| Formula | Space group | Functional | Result |
|---|---|---|---|
| Li3MoF6 | P21/c | harmonic phonons (r2SCAN+U, with PBEsol+U's Born charges) | minimum Γ-point optical phonon frequency using r2SCAN with a Hubbard U correction (imaginary modes negative) 16 1/cm; highest Γ-point phonon frequency without LO-TO splitting (r2SCAN+U) 550 1/cm; wavenumber of the softest cell-doubling mode from r²SCAN+U (negative when imaginary) -4 1/cm; highest r2SCAN+U phonon frequency 623 1/cm |
| CoVO3 | P-1 | harmonic phonons (r2SCAN+U, with PBEsol+U's Born charges) | minimum Γ-point optical phonon frequency using r2SCAN with a Hubbard U correction (imaginary modes negative) 158 1/cm; highest Γ-point phonon frequency without LO-TO splitting (r2SCAN+U) 702 1/cm; wavenumber of the softest cell-doubling mode from r²SCAN+U (negative when imaginary) 109 1/cm; wavenumber of the largest imaginary mode at the r²SCAN+U level (written as negative, 0 if absent) 0 1/cm; highest r2SCAN+U phonon frequency 772 1/cm; mean phonon wavenumber at the r²SCAN+U level 371 1/cm |